Computed values

When SbPO4 (space group P21/c) is calculated with vdW-DF-cx, the ρ is 4.47 g/cc and the formation energy ΔEcp relative to the most competing phases is -68 meV atom⁻¹. In experiments on SbPO4 (P21/m), the density is 4.45 g/cm³ (X-ray density).
We ran HSE06+D3 on In₈Se (space group I4/mmm, tetragonal) and found that its ρ is 7.47 g/cc and its formation energy ΔEcp relative to the most competing phases is 86 meV atom⁻¹.